Computed values

* Mo3Al2C (space group P4132), Na substituting for Mo, 1 in 12: HSE substitution energy E$_{sub}$ 2.11 eV
* fluorite-type PtAl2 (space group Fm-3m), Mn substituting for Pt, 1 in 8: GGA-PBEsol substitution energy E$_{sub}$ 3.38 eV